First-principles data

DFT-r2SCAN predicts that S substituting for As in CuZnAs (Cmc21) (1 in 8) has a unit-cell parameter a of 4.126 angstrom, a unit-cell parameter b of 7.138 angstrom, a unit cell dimension c of 7.157 angstrom, a mean dopant-site bond length (CN = 7) of 2.597 angstrom and a relative variation of the volume per atom of -0.956 %.

DFT-r2SCAN gives a Nb_Zr center in tetragonal intermetallic Sc3ZrSn2 (P-4m2) (1 out of 4) a density of states within about 0.4 eV of the Fermi energy of 0.722 states/eV per atom.

HSE06+D3 predicts that a 2D slab of monoclinic ordered Mg0.5Zn0.5Sn2O3 (Cm) (number of layers: 1) has a ⟨d_NN⟩ of 2.053 angstrom, a vertical distance between the top and bottom atoms of 2.444 angstrom, a unit-cell parameter a of 5.434 angstrom and a unit-cell parameter b of 16.15 angstrom.

r2SCAN+SOC gives a Sb_Zn center in chalcopyrite zinc silicon arsenide (1 out of 16) (remark: doubtful: it includes the strain energy of another functional's geometry) a ΔE_sub of 3.61 eV.

SOGGA predicts that Pb substituting for Al in Sr6Zn5Al (P2/m) (1 in 4) has a density of states within about 0.4 eV of the Fermi energy of 0.683 states/eV per atom.

HSE06+BSE gives rhombohedral potassium sodium yttrium bromide KNa2YBr6 (R3) an exciton binding energy (lowest direct state) of 1.736 eV, an energy of the first bright exciton of 4.333 eV and an index of refraction at 589 nm (excitons included) of 1.887.

DFT-PBEsol predicts that the (0001) facet of rhombohedral intermetallic Pd3Zn2Al2 (R-3m) (13.6 Å slab) has a density of states within about 0.2 eV of the Fermi energy of 0.346 states/eV per atom.

DFT-r2SCAN gives trigonal rubidium thallium zinc antimonide RbTlZn2Sb2 (P-3m1) a directionally averaged hole effective mass (harmonic mean) of 0.200 m_0.

DFT-r2SCAN predicts that orthorhombic intermetallic SrNi2Zn3 (Cmcm) has a density of states within about 0.4 eV of the Fermi energy of 0.497 states/eV per atom.

r2SCAN+D3(BJ) gives a Ge_Sb center (site 1 of 4) in rhombohedral Al7P2AsSb4 (R3m) (1 out of 16) (remark: doubtful: the moment doesn't fit the electron count, so bands are partly filled on this k-mesh) a total spin moment per cell of 0.555 μB and a maximum local spin moment of 0.059 μB.

DFT-PBEsol predicts that a neutral V_Y center (site 2 of 3) in tetragonal intermetallic Mg4Y5Ag (P4/mmm) (40-atom supercell) has a density of states within about 0.4 eV of the Fermi energy of 1.048 states/eV per atom.

SevenNet-0+D3(BJ) (machine-learned potential) predicts that monoclinic tantalum tungsten rhenium sulfide TaWReS6 (Cm) has a ΔE_f of -0.90 eV atom⁻¹.